Formula	Space group	Method	Plasma energy ħω_p calculated with r2SCAN, including any SOC shift [eV]
Ta$_{4}$SiC$_{2}$	Cmcm	the bands' velocities (r²SCAN, with PBEsol's spin-orbit correction)	2.71
PtBaSb	P-6m2	the bands' velocities (r²SCAN, with PBEsol's spin-orbit correction)	4.25
Hf2SiAs3	P-4m2	the bands' velocities (r²SCAN, with PBEsol's spin-orbit correction)	3.74
ScGa2Te4	R-3m	the bands' velocities (r²SCAN, with PBEsol's spin-orbit correction)	2.50
Hf$_{3}$GeC	Cmcm	the bands' velocities (r²SCAN, with PBEsol's spin-orbit correction)	4.02
Ta2AlC MAX phase	P63/mmc	the bands' velocities (r²SCAN, with PBEsol's spin-orbit correction)	4.85
Zr$_{5}$CSb$_{3}$	P6$_{3}$/mcm	the bands' velocities (r²SCAN, with PBEsol's spin-orbit correction)	2.04
TlSc$_{3}$B	Pm-3m	the bands' velocities (r²SCAN, with PBEsol's spin-orbit correction)	2.63